First-principles data

Task: estimate the r2SCAN result for Hf4ZrSnN8 (space group Amm2) (-2.4% uniaxial strain along [010]).
Answer: first-shell Sn bond distance (max.) 2.334 angstrom and mean transverse strain ε$_{trans}$ 0.400 %

Q: What does r²SCAN+rVV10 give for SnZnSCl$_{2}$ (space group Cmcm) (ε_[001] = +1.6%, uniaxial)?
A: The first-shell Sn bond distance (max.) is 2.847 angstrom and the mean transverse strain ε$_{trans}$ is -0.506 %.

Q: What does r2SCAN give for SnAg$_{3}$Sr$_{4}$ (space group Pmm2) ((001) plane strained biaxially by +3%)?
A: The first-shell Sn bond distance (max.) is 2.958 angstrom and the relative change in the (001) interplanar spacing is -2.668 %.

Task: estimate the r2SCAN result for Si$_{5}$Ge$_{3}$Sn$_{2}$ (space group Cm) (ε_[001] = +1.5%, uniaxial).
Answer: first-shell Sn bond distance (max.) 2.640 angstrom and mean transverse strain ε$_{trans}$ -0.237 %

Q: What does r2SCAN give for TlSnAgS$_{3}$ (space group Cmcm) ((001) plane strained biaxially by +0.8%)?
A: The first-shell Sn bond distance (max.) is 3.040 angstrom and the relative change in the (001) interplanar spacing is -0.459 %.

Task: estimate the r²SCAN+D3(BJ) result for PtSnTi$_{2}$S$_{8}$ (space group P2/m) ((001) plane strained biaxially by +1%).
Answer: first-shell Sn bond distance (max.) 2.576 angstrom and relative change in the (001) interplanar spacing -0.922 %

Q: What does r2SCAN give for eta-AuSn4 (space group Ccce) (+3% uniaxial strain along [010])?
A: The first-shell Sn bond distance (max.) is 3.101 angstrom and the mean transverse strain ε$_{trans}$ is -0.878 %.

Task: estimate the r2SCAN result for Sn5Pb2Si3 (space group Imm2).
Answer: first-shell Sn bond distance (max.) 2.875 angstrom

Task: estimate the r²SCAN+rVV10 result for Sn$_{2}$HfS$_{5}$Se (space group Cm) (under an applied pressure of 1 GPa).
Answer: first-shell Sn bond distance (max.) 2.666 angstrom and (V − V$_{0}$)/V$_{0}$ -3.194 %

Q: What does r2SCAN give for SnInAu$_{6}$ (space group Cmmm)?
A: The first-shell Sn bond distance (max.) is 2.990 angstrom.

Task: estimate the r2SCAN result for Sn$_{4}$PdRhBa$_{2}$ (space group Amm2) (under an applied pressure of 6 GPa).
Answer: first-shell Sn bond distance (max.) 3.148 angstrom and (V − V$_{0}$)/V$_{0}$ -8.642 %

Q: What does r2SCAN give for Sn$_{2}$ZrHfS$_{8}$ (space group C2/m) ((001) plane strained biaxially by -1.2%)?
A: The first-shell Sn bond distance (max.) is 2.613 angstrom and the relative change in the (001) interplanar spacing is 0.518 %.